formula & space group & system & method & result \\
\hline
LaMnSbO6 & P312 & at 6 GPa & HSE06 & computed energy band gap 4.24 eV \\
C4H10N12O8 & C2/c & under 1.5 GPa & SCAN+rVV10 & computed min. direct gap 3.545 eV \\
L12 Ti3Au & - & - & PBEsol & lowest Γ-point phonon frequency excluding acoustic modes (imaginary reported as negative) 149.0 cm⁻¹ \\
In2TeSe & P3m1 & P3m1 order with 0% unlike pairs & HSE06+D3 & total energy with respect to the P-6m2 configuration with 33% unlike-atom pairs 0.018 meV per atom \\